Relaxed structures from a DFT study of Ni (Fm-3m); in shear on (001) along [110]

They can include metastable forms, forms that only their symmetry keeps from distorting, and reference structures, such as a clean host or a free molecule. Many lattices were held, and may come from another functional.

The crystal (Ni, net moment 0.6 μB), relaxed in PBEsol with its shear strain held at 1.4% and its other strains free:
{"group": "C2/m", "cell": {"a": 4.217, "b": 2.45, "c": 2.449, "beta": 124.71}, "sites": [["Ni", "2a", 0, 0, 0]]}

The crystal (Ni, net moment 0.6 μB), relaxed in PBEsol with its shear strain held at 3.5% and its other strains free:
{"group": "C2/m", "cell": {"a": 4.182, "b": 2.449, "c": 2.447, "beta": 123.79}, "sites": [["Ni", "2a", 0, 0, 0]]}

The crystal (Ni, net moment 0.6 μB), relaxed in PBEsol with its shear strain held at 7% and its other strains free:
{"group": "C2/m", "cell": {"a": 4.135, "b": 2.445, "c": 2.439, "beta": 122.08}, "sites": [["Ni", "2a", 0, 0, 0]]}

The crystal (Ni, net moment 0.6 μB), relaxed in PBEsol with its shear strain held at 10.5% and its other strains free:
{"group": "C2/m", "cell": {"a": 4.102, "b": 2.439, "c": 2.427, "beta": 120.2}, "sites": [["Ni", "2a", 0, 0, 0]]}

The crystal (Ni, net moment 0.6 μB), relaxed in PBEsol with its shear strain held at 14% and its other strains free:
{"group": "C2/m", "cell": {"a": 4.08, "b": 2.432, "c": 2.416, "beta": 118.24}, "sites": [["Ni", "2a", 0, 0, 0]]}

The crystal (Ni, net moment 0.6 μB), relaxed in PBEsol with its shear strain held at 17.5% and its other strains free:
{"group": "C2/m", "cell": {"a": 4.068, "b": 2.425, "c": 2.403, "beta": 116.21}, "sites": [["Ni", "2a", 0, 0, 0]]}

The crystal (Ni, net moment 0.6 μB), relaxed in PBEsol with its shear strain held at 24.5% and its other strains free:
{"group": "C2/m", "cell": {"a": 4.067, "b": 2.408, "c": 2.379, "beta": 112.1}, "sites": [["Ni", "2a", 0, 0, 0]]}

The crystal (Ni, net moment 0.6 μB), relaxed in PBEsol with its shear strain held at 28% and its other strains free:
{"group": "C2/m", "cell": {"a": 4.076, "b": 2.398, "c": 2.365, "beta": 110.02}, "sites": [["Ni", "2a", 0, 0, 0]]}

The crystal (Ni, net moment 0.6 μB), relaxed in PBEsol with its shear strain held at 21% and its other strains free:
{"group": "C2/m", "cell": {"a": 4.064, "b": 2.416, "c": 2.391, "beta": 114.16}, "sites": [["Ni", "2a", 0, 0, 0]]}

The crystal (Ni, net moment 0.7 μB), relaxed in r2SCAN with its shear strain held at 1.4% and its other strains free:
{"group": "C2/m", "cell": {"a": 4.23, "b": 2.458, "c": 2.457, "beta": 124.71}, "sites": [["Ni", "2a", 0, 0, 0]]}

The crystal (Ni, net moment 0.7 μB), relaxed in r2SCAN with its shear strain held at 3.5% and its other strains free:
{"group": "C2/m", "cell": {"a": 4.195, "b": 2.457, "c": 2.455, "beta": 123.8}, "sites": [["Ni", "2a", 0, 0, 0]]}

The crystal (Ni, net moment 0.7 μB), relaxed in r2SCAN with its shear strain held at 7% and its other strains free:
{"group": "C2/m", "cell": {"a": 4.148, "b": 2.453, "c": 2.447, "beta": 122.1}, "sites": [["Ni", "2a", 0, 0, 0]]}

The crystal (Ni, net moment 0.7 μB), relaxed in r2SCAN with its shear strain held at 10.5% and its other strains free:
{"group": "C2/m", "cell": {"a": 4.114, "b": 2.447, "c": 2.437, "beta": 120.24}, "sites": [["Ni", "2a", 0, 0, 0]]}

The crystal (Ni, net moment 0.7 μB), relaxed in r2SCAN with its shear strain held at 14% and its other strains free:
{"group": "C2/m", "cell": {"a": 4.089, "b": 2.441, "c": 2.426, "beta": 118.31}, "sites": [["Ni", "2a", 0, 0, 0]]}

The crystal (Ni, net moment 0.7 μB), relaxed in r2SCAN with its shear strain held at 17.5% and its other strains free:
{"group": "C2/m", "cell": {"a": 4.075, "b": 2.435, "c": 2.414, "beta": 116.31}, "sites": [["Ni", "2a", 0, 0, 0]]}

The crystal (Ni, net moment 0.7 μB), relaxed in r2SCAN with its shear strain held at 21% and its other strains free:
{"group": "C2/m", "cell": {"a": 4.069, "b": 2.427, "c": 2.402, "beta": 114.26}, "sites": [["Ni", "2a", 0, 0, 0]]}

The crystal (Ni, net moment 0.7 μB), relaxed in r2SCAN with its shear strain held at 28% and its other strains free:
{"group": "C2/m", "cell": {"a": 4.065, "b": 2.415, "c": 2.385, "beta": 110.33}, "sites": [["Ni", "2a", 0, 0, 0]]}

The crystal (Ni, net moment 0.7 μB), relaxed in r2SCAN with its shear strain held at 31.5% and its other strains free:
{"group": "C2/m", "cell": {"a": 4.069, "b": 2.409, "c": 2.378, "beta": 108.39}, "sites": [["Ni", "2a", 0, 0, 0]]}

The crystal (Ni, net moment 0.7 μB), relaxed in r2SCAN with its shear strain held at 24.5% and its other strains free:
{"group": "C2/m", "cell": {"a": 4.065, "b": 2.421, "c": 2.393, "beta": 112.28}, "sites": [["Ni", "2a", 0, 0, 0]]}

The crystal (Ni, net moment 0.7 μB), relaxed in RPBE with its shear strain held at 1.4% and its other strains free:
{"group": "C2/m", "cell": {"a": 4.325, "b": 2.513, "c": 2.512, "beta": 124.71}, "sites": [["Ni", "2a", 0, 0, 0]]}

The crystal (Ni, net moment 0.7 μB), relaxed in RPBE with its shear strain held at 3.5% and its other strains free:
{"group": "C2/m", "cell": {"a": 4.288, "b": 2.511, "c": 2.51, "beta": 123.8}, "sites": [["Ni", "2a", 0, 0, 0]]}

The crystal (Ni, net moment 0.7 μB), relaxed in RPBE with its shear strain held at 7% and its other strains free:
{"group": "C2/m", "cell": {"a": 4.24, "b": 2.508, "c": 2.501, "beta": 122.09}, "sites": [["Ni", "2a", 0, 0, 0]]}

The crystal (Ni, net moment 0.7 μB), relaxed in RPBE with its shear strain held at 10.5% and its other strains free:
{"group": "C2/m", "cell": {"a": 4.206, "b": 2.502, "c": 2.49, "beta": 120.22}, "sites": [["Ni", "2a", 0, 0, 0]]}

The crystal (Ni, net moment 0.6 μB), relaxed in RPBE with its shear strain held at 14% and its other strains free:
{"group": "C2/m", "cell": {"a": 4.183, "b": 2.495, "c": 2.479, "beta": 118.27}, "sites": [["Ni", "2a", 0, 0, 0]]}

The crystal (Ni, net moment 0.6 μB), relaxed in RPBE with its shear strain held at 17.5% and its other strains free:
{"group": "C2/m", "cell": {"a": 4.17, "b": 2.488, "c": 2.467, "beta": 116.26}, "sites": [["Ni", "2a", 0, 0, 0]]}

The crystal (Ni, net moment 0.6 μB), relaxed in RPBE with its shear strain held at 21% and its other strains free:
{"group": "C2/m", "cell": {"a": 4.165, "b": 2.481, "c": 2.456, "beta": 114.24}, "sites": [["Ni", "2a", 0, 0, 0]]}

The crystal (Ni, net moment 0.6 μB), relaxed in RPBE with its shear strain held at 24.5% and its other strains free:
{"group": "C2/m", "cell": {"a": 4.165, "b": 2.472, "c": 2.445, "beta": 112.21}, "sites": [["Ni", "2a", 0, 0, 0]]}

The crystal (Ni, net moment 0.6 μB), relaxed in RPBE with its shear strain held at 28% and its other strains free:
{"group": "C2/m", "cell": {"a": 4.174, "b": 2.464, "c": 2.434, "beta": 110.17}, "sites": [["Ni", "2a", 0, 0, 0]]}

The crystal (Ni, net moment 0.6 μB), relaxed in RPBE with its shear strain held at 26.25% and its other strains free:
{"group": "C2/m", "cell": {"a": 4.169, "b": 2.468, "c": 2.44, "beta": 111.19}, "sites": [["Ni", "2a", 0, 0, 0]]}

The crystal (Ni, net moment 0.6 μB), relaxed in RPBE with its shear strain held at 22.89% and its other strains free:
{"group": "C2/m", "cell": {"a": 4.165, "b": 2.476, "c": 2.45, "beta": 113.14}, "sites": [["Ni", "2a", 0, 0, 0]]}
